Calculated properties

Crystal & Space group & Case & Theory & Lattice thermal conductivity along the a axis within a single 100 nm grain [W/m-K] & Lattice thermal conductivity κ_L of an individual 100 nm crystallite along the b axis [W/m-K] & κ_L along c in a single 100 nm grain [W/m-K] \\
\hline
ZnAlSbTe & R3m & at 300 K & r2SCAN+rVV10 & 7.9 & 7.9 & 5.8 \\